DFT results

PBEsol run on Cs2OsCl5Br (space group I4mm) finished: magnetization M = 0.22 μ_B/atom
r²SCAN run on PbTaNbV2O11 (space group R3m) finished: orientationally averaged effective hole mass (harmonic average) = 2.049 m₀, median of the optical transition energies = 6.279 eV
PBEsol run on Hf3MnIr2 (space group P4/mmm) (remark: without LO-TO splitting) finished: ω_max(Γ) = 227 1/cm
PBEsol run on RbKAg2Te2(11-20) surface (space group P-3m1), 9.5 Å film finished: specific surface energy = 0.36 J/m^2
HSE06 run on InAl4PAs4 (space group Imm2), Mg-on-Al substitution (Mg_Al) (site 2 of 4), 1 in 20 finished: computed maximum gap around the Fermi energy = 1.972 eV, computed highest occupied to lowest unoccupied eigenvalue gap = 0.000 eV
r2SCAN+SOC run on Pd4P (space group I41/a), (001) surface, 11.1 Å film finished: density of states N(E) averaged over approximately E_F ± 0.2 eV = 0.440 states/eV per atom
BLYP run on Sr4Cu4Si3Ge5 (space group Cm) (remark: doubtful: it includes the strain energy of another functional's geometry) finished: formation enthalpy = -0.32 eV atom⁻¹
SevenNet-0 (machine-learned potential) run on MnFe2Pt4Ni4 (space group Immm) finished: V/N = 13.2 Å³/atom
MACE-MPA-0 (machine-learned potential) run on Ti4AlSb (space group C2/m) finished: lowest Γ-point phonon frequency excluding acoustic modes (imaginary reported as negative) = 108.6 1/cm
r²SCAN run on Cd4Zn3SeTe6 (space group R3m), neutral Cd vacancy (V_Cd) (site 1 of 4), 42-atom cell, from the pure elements finished: formation energy = 2.60 eV
SevenNet-l3i5 (machine-learned potential) run on Cs2BaCd2O4 (space group C2/m) finished: lowest Γ-point phonon frequency excluding acoustic modes (imaginary reported as negative) = 38.92 1/cm
HSE06 run on CsLiFeS2 (space group Cmme), Br-on-S substitution (Br_S), 1 in 12 (remark: doubtful: the cells may be in different spin or electronic states, so their differences needn't come from the stated change) finished: computed maximum gap around the Fermi energy = 1.649 eV, computed highest occupied to lowest unoccupied eigenvalue gap = 1.649 eV